1. wurtzite GaN, iron–vacancy defect pair (Fe$_\text{Ga}$–Vac$_\text{Ga}$), charge -3, spin 5/2, about C1 symmetry, nucleus: Ga with 4 N at 1.86 to 1.98 Å, 3.13 Å from the atom with the most spin: PBEsol on HSE06 geometries e²qQ/h for ⁶⁹Ga -23.7 MHz, Voronoi spin population of the atom 0.030 electrons